Calculated properties

[BEEF-vdW] Lu2PbCl2 (R-3m, rhombohedral): V/N = 29.8 Å3/atom
[HISS] InB3P3As (P3m1) (remark: without LO-TO splitting): highest Γ-point phonon frequency = 849 cm⁻¹
[PBEsol] Au2AlAsS4 (P1, triclinic): relative permittivity εr (electronic contribution, averaged over directions) = 8.011, n_avg (long-wavelength limit, mean over directions) = 2.830
[LDA] MoFe3Si2 (P4/mmm, tetragonal), +0.8% axial strain in the [001] direction: density of electronic states g(E) within roughly 0.2 eV on either side of the Fermi level = 0.579 states/eV per atom, energy relative to the unstrained structure = 0.726 meV/atom, axial stress under uniaxial loading (tensile positive) = 2.533 GPa